Calculated properties

With DD-PBE0 on HSE06 geometries, we obtain for Nb on Hf's site next to interstitial O in monoclinic HfO2 in P21/c (charge 0, spin 1/2, about C1 symmetry) (remark: this charge is never the stable one) a N↑ − N↓ summed over all Hf atoms of -0.04 electrons, a N↑ − N↓ summed over all Nb atoms of 0.00 electrons and a N↑ − N↓ summed over all O atoms of 1.04 electrons.